WMo3Se8 (P-6m2), neutral W vacancy, W-rich by r2SCAN+rVV10 => formation energy E_f 5.44 eV
Sc3P2 (101) surface (Pnma), outermost layer Sc, subsurface Sc and ScP2 by DFT-r2SCAN => work function Φ 3.00 eV
AuBaSF (Cmme), S antisite on the F site (S(F)) by DFT-HSE06 (remark: further charges may be stable) => acceptor level (0/−) above E_v 0.05 eV, acceptor level (0/−) below E_c 2.31 eV
InMg2LiSe4 (Pmn21), Mg antisite on the In site (Mg(In)), in the growth that favours it most by r2SCAN+rVV10 with HSE06 band edges (remark: further charges may be stable) => formation energy (E_F = E_g/2) 0.36 eV
thortveitite (Sc2Si2O7) (C2/m), self-trapped electron by DFT-r2SCAN => polaron binding energy 0.48 eV, energy level below the conduction band minimum 1.47 eV, lattice distortion energy 0.99 eV, activation energy for hopping 0.23 eV
NaRbS (P4/nmm), S vacancy (V(S)) by r2SCAN+rVV10 with HSE06 band edges (remark: further charges may be stable) => 0–0 transition energy for electron capture starting from charge state +2 2.30 eV, lattice reorganization energy λ (e⁻ capture, initial q = +2) 0.57 eV, average phonon energy ⟨ħω⟩ for electron trapping at a defect of charge +2 22 meV, HR factor S, lower limit (e⁻ capture, charge state +2) 25.9, classical barrier for nonradiative electron capture in the +2 charge state 1.31 eV, PL band maximum ħω_max for radiative capture of a CBM electron in charge state +2 1.73 eV
ZnTi2N MAX phase, neutral Zn vacancy (V(Zn)), Zn-rich by DFT-r2SCAN => defect formation energy without geometry optimisation 2.41 eV, net magnetic moment change Δμ 0.0 Bohr magnetons
wolframite-type TaGaO4, Ta-site W (W(Ta)) by DD-RSH-CAM => ZPL (h⁺ capture at q = 0) 4.21 eV, d_FC (hole capture, initial charge state 0) 1.10 eV, ⟨ħω⟩ (h⁺ capture, initial q = 0) 86 meV, HR factor S, lower limit (h⁺ capture, charge state 0) 12.8, classical activation energy for non-radiative capture of a hole by the defect with charge 0 2.20 eV, free-to-bound emission peak (radiative hole capture, initial q = 0) 3.11 eV